{"formula": "CdSe", "sg": "P63mc", "xc": "hybrid DFT (HSE06)", "calculated least direct gap [eV]": 1.55, "calculated band gap with spin-orbit coupling [eV]": 1.41, "calculated least direct gap with spin-orbit coupling [eV]": 1.41, "measured": "CdSe (hexagonal, P63mc): band gap = 1.7 eV; CdSe (α, P63mc): band gap = 1.74 eV (298 K)"}
{"formula": "C18H11O7PRe2", "sg": "P-1, no. 2", "xc": "r2SCAN+rVV10", "calculated least direct gap [eV]": 2.71, "calculated band gap with spin-orbit coupling [eV]": 2.70}
{"formula": "Mn2S4Sc", "sg": "P41, no. 76", "xc": "DFT (r2SCAN)", "calculated least direct gap [eV]": 0.57}
{"formula": "AgCl4K", "sg": "C2/c, no. 15", "xc": "hybrid DFT (HSE06)", "calculated least direct gap [eV]": 2.16, "calculated band gap with spin-orbit coupling [eV]": 2.09}
{"formula": "ordered Rb1.5K0.5BeF4", "sg": "P-3m1, no. 164", "xc": "hybrid DFT (HSE06)", "calculated least direct gap [eV]": 8.72, "calculated band gap with spin-orbit coupling [eV]": 8.70}
{"formula": "Ca2CoIrO6", "sg": "P21/c, no. 14", "xc": "hybrid DFT (HSE06)", "calculated least direct gap [eV]": 1.53}
{"formula": "CuRuO4", "sg": "P21/c", "xc": "hybrid DFT (HSE06)", "calculated least direct gap [eV]": 0.73}
{"formula": "Cs2NaAu3F12", "sg": "R-3", "xc": "DFT (r2SCAN)", "calculated least direct gap [eV]": 3.11, "calculated band gap with spin-orbit coupling [eV]": 2.94}